An O monovacancy neighboring Al substituting for Ti in tetragonal SrTiO<sub>3</sub> (charge +2, spin 1/2, on the O site with 4 Sr and 2 Ti at a mean 2.49 Å, about C1 symmetry, nucleus: Ti with 6 O at 1.83 to 2.28 Å, 2.28 Å from the atom with the most spin, mean of 2 alike) was studied in HSE06 (remark: some of the distortion may be the host's own), where its smallest-magnitude principal value of the ⁴⁷Ti hyperfine tensor equals 0.19 MHz, its intermediate-magnitude principal value of the ⁴⁷Ti hyperfine tensor equals 1.01 MHz, its largest-magnitude principal value of the ⁴⁷Ti hyperfine tensor equals 1.12 MHz and its a<sub>iso</sub>^core(⁴⁷Ti) equals -0.26 MHz.